formula  system  functional  remark  result
gas-phase reaction TiF4 + H2S → TiF3(SH) + HF  -  CCSD(T)//PBE0-D3(BJ)  not checked against measurements  ΔH_rxn at 298 K 80.2 kJ mol⁻¹
gas-phase reaction Rh(acac) + H2O → RhH(acac)(OH)  acac: acetylacetonate  CCSD(T)//ωB97X-D3(BJ)  the same calculation in ωB97M-V missed its lab check on transition metals' reaction enthalpies; a ground state's spin is unsure  Δ_rH(298 K) -81.2 kJ mol⁻¹
homogeneous gas reaction NbF5 + SiH2 → Nb(SiH2F)F4 (bond insertion)  -  CCSD(T)//ωB97X-D3(BJ)  the same calculation in ωB97M-V missed its lab check on transition metals' reaction enthalpies  Δ_rH(298 K) -189.1 kJ mol⁻¹
gas-phase reaction Al(C2H5)2(EtCp) → Al(EtCp) + CH3CH2CH2CH3  -  r2SCAN+rVV10//PBE0-D3(BJ)  not checked against measurements  Δ_rH(298 K) 34.5 kJ mol⁻¹
the gas-phase reaction Te(tBu)2 + NH3 → Te(tBu)(NH2) + isobutane  -  r2SCAN-D4//PBE0-D3(BJ)  not checked against measurements  ΔH_rxn at 298 K 7.4 kJ mol⁻¹
gas-phase reaction InH2(SiMe3) → InH + SiHMe3  -  ωB97M(2)//PBE0-D3(BJ)  not checked against measurements  ΔH_rxn at 298 K 9.9 kJ mol⁻¹
gas-phase reaction SiBr2I2 → SiBr2 + I2  -  ωB97M-V//PBE0-D3(BJ)  not checked against measurements  Δ_rH(298 K) 267.8 kJ mol⁻¹
gas-phase reaction TaF4(NiPr2) → TaF4(NHiPr) + propene  -  r2SCAN-D4//PBE0-D3(BJ)  not checked against measurements  ΔH_rxn at 298 K 68.4 kJ mol⁻¹
the gas-phase reaction CH3CH(CH3)NCCH2 → CH3CHCH3 + CH2CN  -  r2SCAN+rVV10//PBE0-D3(BJ)  not checked against measurements  Δ_rH(298 K) 202.3 kJ mol⁻¹
gas-phase reaction InMe2(iBu) → InHMe2 + Me2C=CH2  -  ωB97M(2)//PBE0-D3(BJ)  not checked against measurements  ΔH_rxn at 298 K 87.4 kJ mol⁻¹
the gas-phase reaction Se(OMe)2 → SeH(OMe) + HCHO  -  ωB97M-V//PBE0-D3(BJ)  not checked against measurements  ΔH_rxn at 298 K 40.8 kJ mol⁻¹; Gibbs energy change on reaction at 298 K and 1 bar -8 kJ mol⁻¹; Gibbs energy change on reaction at 500 K and 1 bar -42 kJ mol⁻¹; Gibbs energy change on reaction at 700 K and 1 bar -76 kJ mol⁻¹
the gas-phase reaction Al(N(CH3)2)2Cp → Al(N(CH3)2)2 + Cp  -  optB88-vdW//PBE0-D3(BJ)  not checked against measurements  Δ_rH(298 K) 289.0 kJ mol⁻¹
the gas-phase protolysis TaCl5 + N2H4 → Ta(NH2NH)Cl4 + HCl  -  PW6B95-D3(BJ)//ωB97X-D3(BJ)  the same calculation in ωB97M-V missed its lab check on transition metals' reaction enthalpies  Δ_rH(298 K) -23.8 kJ mol⁻¹
the gas-phase abstraction RuOF4 + SiH3 → RuOF3 + SiH3F  -  PBE0-D3(BJ)//ωB97X-D3(BJ)  the same calculation in ωB97M-V missed its lab check on transition metals' reaction enthalpies  Δ_rH(298 K) -328.1 kJ mol⁻¹
the gas-phase reaction ZrCp2Cl2 → ZrCpCl2 + Cp  -  ωB97M(2)//PBE0-D3(BJ)  not checked against measurements  Δ_rH(298 K) 384.2 kJ mol⁻¹
the gas-phase reaction cyclo[C(CH3)CH2CH2CH2CH] → MeCpH + H2  MeCpH: 1-methylcyclopentadiene  ωB97M(2)//PBE0-D3(BJ)  not checked against measurements  Δ_rH(298 K) 107.7 kJ mol⁻¹